First-principles data

Crystal	System	Theory	Remark	l = 0 component of the spin population in the atom's PAW augmentation sphere [electrons]	Atomic p spin population (PAW sphere) [electrons]	net spin of d character in the atom's projector augmented-wave sphere [electrons]
am-InGaZnO4	In atom (neighbours O at 2.10, 2.10, 2.12, 2.22 and 2.33 Å; nearest metal Zn at 2.95 Å; 2.51 Å from the defect) at an O vacancy (charge +1; the missing O was bonded to 1 In and 3 Ga; nearest metals Ga at 2.0 Å, Ga at 2.3 Å, Ga at 2.4 Å, In at 2.5 Å and Ga at 3.7 Å)	LAK on r2SCAN geometries	a learned potential made the glass; it may ionize in a larger cell; this form is never the stable one in HSE06	0.003	0.000	0.001